DFT results

Within HSE06, interstitial N in bixbyite In2O3 (space group Ia-3) (in its lowest form at each charge) (remark: not checked against measurements) is found to have a minimum eigenvalue of the elastic dipole tensor P(q = +3), electron chemical potential at the VBM (positive for a defect that expands the host) of 16.3 eV, an intermediate principal value of the elastic dipole tensor (positive = expansive) for charge state +3, Fermi level at the VBM of 19.3 eV and a largest principal elastic dipole component, q = +3, Fermi level referenced to and set at the VBM (positive sign for lattice dilation) of 21.4 eV.
Within r2SCAN, a defect pair of a N vacancy and Al replacing Si in beta-Si3N4 (space group P63/m) (ground-state configuration in each charge state) (remark: not checked against measurements) is found to have a minimum eigenvalue of the elastic dipole tensor P(q = +2), electron chemical potential at the VBM (positive for a defect that expands the host) of 7.8 eV, an intermediate principal value of the elastic dipole tensor (positive = expansive) for charge state +2, Fermi level at the VBM of 15.9 eV and a largest principal elastic dipole component, q = +2, Fermi level referenced to and set at the VBM (positive sign for lattice dilation) of 21.0 eV.
A Sn interstitial defect in baddeleyite (ZrO2) (at the global minimum of its migration energy profile) was studied in PBEsol (remark: a rival form or path lies close; not checked against measurements), where its algebraically smallest eigenvalue of P_ij, the elastic dipole tensor, in the 0 charge state (positive if the crystal expands) equals 11.6 eV, its intermediate eigenvalue of the elastic dipole tensor in charge state 0 (positive for lattice expansion) equals 25.2 eV and its elastic dipole tensor, max. principal value (q = 0, > 0 for expansion) equals 28.5 eV.
A F interstitial defect in wurtzite ZnO (at the global minimum of its migration energy profile) was studied in HSE06 (remark: a rival form or path lies close; not checked against measurements), where its minimum eigenvalue of the elastic dipole tensor P(q = -1), electron chemical potential at the VBM (positive for a defect that expands the host) equals 5.8 eV, its intermediate principal value of the elastic dipole tensor (positive = expansive) for charge state -1, Fermi level at the VBM equals 5.8 eV and its largest principal elastic dipole component, q = -1, Fermi level referenced to and set at the VBM (positive sign for lattice dilation) equals 5.9 eV.
Cd on Al's site in alpha-Al2O3 (space group R-3c) (in its lowest form at each charge) was studied in HSE06 (remark: the supercell may bias an open shell's anisotropy; not checked against measurements), where its minimum eigenvalue of the elastic dipole tensor P(q = +1), electron chemical potential at the VBM (positive for a defect that expands the host) equals 14.9 eV, its intermediate principal value of the elastic dipole tensor (positive = expansive) for charge state +1, Fermi level at the VBM equals 14.9 eV and its largest principal elastic dipole component, q = +1, Fermi level referenced to and set at the VBM (positive sign for lattice dilation) equals 20.6 eV.
Within DD-r2SCAN, vanadium (V, which isn't a vacancy) on Hf's site in monoclinic HfO2 (space group P21/c) (in its lowest form at each charge) (remark: the supercell may bias an open shell's anisotropy; not checked against measurements) is found to have an algebraically smallest eigenvalue of P_ij, the elastic dipole tensor, in the 0 charge state (positive if the crystal expands) of -11.9 eV, an intermediate eigenvalue of the elastic dipole tensor in charge state 0 (positive for lattice expansion) of -7.9 eV and an elastic dipole tensor, max. principal value (q = 0, > 0 for expansion) of -5.5 eV.
Within HSE06, Y replacing La in A-type La2O3 (ground-state configuration in each charge state) (remark: not checked against measurements) is found to have an algebraically smallest eigenvalue of P_ij, the elastic dipole tensor, in the 0 charge state (positive if the crystal expands) of -6.3 eV, an intermediate eigenvalue of the elastic dipole tensor in charge state 0 (positive for lattice expansion) of -6.3 eV and an elastic dipole tensor, max. principal value (q = 0, > 0 for expansion) of -4.4 eV.
A Fe interstitial defect in alpha-quartz SiO2 (ground-state configuration in each charge state) was studied in HSE06 (remark: the supercell may bias an open shell's anisotropy; not checked against measurements), where its minimum eigenvalue of the elastic dipole tensor P(q = +1), electron chemical potential at the VBM (positive for a defect that expands the host) equals 1.0 eV, its intermediate principal value of the elastic dipole tensor (positive = expansive) for charge state +1, Fermi level at the VBM equals 1.5 eV and its largest principal elastic dipole component, q = +1, Fermi level referenced to and set at the VBM (positive sign for lattice dilation) equals 4.5 eV.
Within r2SCAN, interstitial B in Ta (space group Im-3m) (in the lowest form on its migration path) (remark: the same calculation in PBEsol missed its lab check) is found to have an algebraically smallest eigenvalue of P_ij, the elastic dipole tensor (positive if the crystal expands) of 9.4 eV, an intermediate eigenvalue of the elastic dipole tensor (positive for lattice expansion) of 9.4 eV and an elastic dipole tensor, max. principal value (> 0 for expansion) of 19.0 eV.
Na on Ga's site in beta-Ga2O3 (space group C2/m) (in its lowest form at each charge) was studied in HSEsol (remark: not checked against measurements), where its algebraically smallest eigenvalue of P_ij, the elastic dipole tensor, in the 0 charge state (positive if the crystal expands) equals 3.4 eV, its intermediate eigenvalue of the elastic dipole tensor in charge state 0 (positive for lattice expansion) equals 12.0 eV and its elastic dipole tensor, max. principal value (q = 0, > 0 for expansion) equals 15.8 eV.
Within r2SCAN, Na on Al's site in wurtzite AlN (space group P63mc) (in its lowest form at each charge) (remark: not checked against measurements) is found to have a minimum eigenvalue of the elastic dipole tensor P(q = -1), electron chemical potential at the VBM (positive for a defect that expands the host) of 5.5 eV, an intermediate principal value of the elastic dipole tensor (positive = expansive) for charge state -1, Fermi level at the VBM of 15.3 eV and a largest principal elastic dipole component, q = -1, Fermi level referenced to and set at the VBM (positive sign for lattice dilation) of 17.9 eV.
A defect pair of a Ti vacancy and vanadium replacing Ti in C54 TiSi2 (at the global minimum of its migration energy profile) was studied in r2SCAN (remark: a rival form or path lies close; not checked against measurements), where its algebraically smallest eigenvalue of P_ij, the elastic dipole tensor (positive if the crystal expands) equals -10.6 eV, its intermediate eigenvalue of the elastic dipole tensor (positive for lattice expansion) equals -7.5 eV and its elastic dipole tensor, max. principal value (> 0 for expansion) equals -5.2 eV.
Within RPBE, a substitutional Pt atom in α-Ti (space group P63/mmc) (remark: the same calculation in PBEsol missed its lab check) is found to have an algebraically smallest eigenvalue of P_ij, the elastic dipole tensor (positive if the crystal expands) of -3.2 eV, an intermediate eigenvalue of the elastic dipole tensor (positive for lattice expansion) of -3.2 eV and an elastic dipole tensor, max. principal value (> 0 for expansion) of -2.9 eV.
Within HSE06, antisite Zn on the In sublattice in InGaZnO4 (space group P2/m) (cations ordered, energetically most favourable configuration at each charge) (remark: the supercell may bias an open shell's anisotropy; not checked against measurements) is found to have a minimum eigenvalue of the elastic dipole tensor P(q = +1), electron chemical potential at the VBM (positive for a defect that expands the host) of -7.5 eV, an intermediate principal value of the elastic dipole tensor (positive = expansive) for charge state +1, Fermi level at the VBM of -2.6 eV and a largest principal elastic dipole component, q = +1, Fermi level referenced to and set at the VBM (positive sign for lattice dilation) of 2.2 eV.
Within r2SCAN, a S interstitial defect in wurtzite GaN (space group P63mc) (at the global minimum of its migration energy profile) (remark: a rival form or path lies close; not checked against measurements) is found to have an algebraically smallest eigenvalue of P_ij, the elastic dipole tensor, in the 0 charge state (positive if the crystal expands) of 19.4 eV, an intermediate eigenvalue of the elastic dipole tensor in charge state 0 (positive for lattice expansion) of 23.8 eV and an elastic dipole tensor, max. principal value (q = 0, > 0 for expansion) of 32.2 eV.
A La vacancy in rhombohedral LaAlO3 (space group R-3c) (ground-state configuration in each charge state) was studied in HSE06 (remark: rough, as the host's stress is far from linear; the supercell may bias an open shell's anisotropy; not checked against measurements), where its minimum eigenvalue of the elastic dipole tensor P(q = -2), electron chemical potential at the VBM (positive for a defect that expands the host) equals -7.3 eV, its intermediate principal value of the elastic dipole tensor (positive = expansive) for charge state -2, Fermi level at the VBM equals 2.5 eV and its largest principal elastic dipole component, q = -2, Fermi level referenced to and set at the VBM (positive sign for lattice dilation) equals 5.1 eV.